DFT results

Q: What does r2SCAN give for the (101) surface of SrGa6 (space group P4/nbm) (11.9 Å film)?
A: The DOS within ~0.2 eV of EF is 0.285 states/eV per atom.

Task: estimate the PBEsol result for the (1 0 0) surface of Co2ZrGe2 (space group #139) (3.8 Å film).
Answer: DOS within ~0.2 eV of EF 0.928 states/eV per atom

Q: What does LDA give for the (0 1 0) surface of NbCoP (space group #62) (7.1 Å film)?
A: The DOS within ~0.2 eV of EF is 0.977 states/eV per atom.

Q: What does r2SCAN give for the (110) surface of Fe4Co5 (space group I4/mmm) (11.9 Å film)?
A: The DOS within ~0.2 eV of EF is 0.600 states/eV per atom, the spin polarization around the Fermi energy is -56.50 % and the maximum site-projected spin moment is 3.125 Bohr magnetons.

Q: What does r2SCAN+rVV10 give for NiSnSb (space group #166)?
A: The DOS within ~0.2 eV of EF is 0.482 states/eV per atom.

Task: estimate the HSEsol result for the (1 0 0) surface of Mn3Co4Ga (space group #139) (7.9 Å film).
Answer: DOS within ~0.2 eV of EF 0.234 states/eV per atom, spin polarization around the Fermi energy 22.04 % and maximum site-projected spin moment 3.983 Bohr magnetons

Task: estimate the HSE12+SOC result for Ti4FeRh (space group #123).
Answer: DOS within ~0.2 eV of EF 0.459 states/eV per atom

Q: What does HSEsol+SOC give for the (1 1 0) surface of YPdNiIn (space group #216) (7.0 Å film)?
A: The DOS within ~0.2 eV of EF is 0.514 states/eV per atom.

Task: estimate the r2SCAN result for the (0 0 1) surface of Au5Cu4 (space group #139) (3.6 Å film) (remark: doubtful).
Answer: DOS within ~0.2 eV of EF 0.438 states/eV per atom

Task: estimate the LDA result for the (0001) surface of Co2AlGe2 (space group #164) (4.7 Å film).
Answer: DOS within ~0.2 eV of EF 0.613 states/eV per atom

Q: What does HSE12s give for a (100) thin film of Ti2NbC (about 10 Å thick (on the ordered crystal's own axes), with Hf for the outermost Ti)?
A: The DOS within ~0.2 eV of EF is 0.704 states/eV per atom.

Q: What does PBEsol give for the (0 0 1) surface of cobalt monogermanide (space group #62) (6.0 Å film)?
A: The DOS within ~0.2 eV of EF is 0.747 states/eV per atom.